| Formula | System | Theory | Remark | Bader charge of Hf (ground state) [e] | Bader charge of Hf (with the core hole, counting its charge) [e] |
|---|---|---|---|---|---|
| fluorinated monoclinic HfO2(-111) surface (18.3 F/nm²) | surface Hf atom (bonded to 4 F and O, and to 2 N of the adsorbate; 0.4 Å above the adsorbate-free surface's top heavy atom) beside intact adsorbed Ta(NMe2)5, adsorbate coverage of 0.76 per nm² | r2SCAN on r2SCAN+rVV10 geometries | the surface is metastable, as it has a lower form; a bond of the surface opens | 2.69 | 2.82 |